crystal; theory; remark; thermodynamic energy threshold E_thr at 0 K [eV]
electron ionization of gaseous AgO with loss of a neutral oxygen atom to leave Ag⁺ + 2e⁻; ωB97M-V//ωB97X-D3(BJ); not checked against measurements; 9.36
the gas-phase ion-pair formation e⁻ + WOS → WO⁺ + S⁻ + e⁻; CCSD(T)//ωB97X-D3(BJ); "not checked against measurements; some of this molecule's thresholds have a large triples correction; a ground state's spin is unsure"; 10.63
the gas-phase dissociative electron attachment e⁻ + ReOCl → ReCl⁻ + O; B2GP-PLYP-D3(BJ)//ωB97X-D3(BJ); "not checked against measurements; includes a large, rough spin-orbit shift"; 5.27
F⁻ + TeH⁺ ion-pair channel of gas-phase TeHF under electron impact; PBE0-D3(BJ)//ωB97X-D3(BJ); not checked against measurements; 9.12